Computed values

| compound | symmetry | system | method | remark | result |
|---|---|---|---|---|---|
| CdZn2Te3 | P3m1, #156 | - | PBE+D3 | - | theoretical E_gap 0.79 eV |
| Sn2PbSi | R3m, #160 | - | SevenNet-l3i5 (machine-learned potential) | - | lowest ω_opt(Γ) (< 0 if imaginary) 37.28 cm-1 |
| MoCrSi2 | P21 | +1.6% biaxial strain in the (100) plane | r²SCAN | - | maximum distance from Cr to its first-shell neighbors 2.980 Å; lattice strain perpendicular to the (100) planes -1.098 % |
| Ag3In | Pm-3m, #221 | on the lattice of Cd3In | WC | - | theoretical E_gap 0.00 eV |
| BaTaO3 | Pm-3m | +1.5% biaxial strain in the (111) plane | PET-OMAD-S (machine-learned potential) | without LO-TO splitting | top zone-centre optical mode 543 cm-1 |
| PbSb2Te4 | - | nanosheet | LAK | - | CBM depth below vacuum 4.25 eV |
| cubic PbZrO3 | - | - | LDA | - | theoretical E_gap 2.34 eV |
| YGe2NbO8 | I-4, #82 | - | GGA-PBEsol | doubtful: the k-points may have missed a band edge, or a crossing of bands | conduction-band effective mass 1.90 mₑ |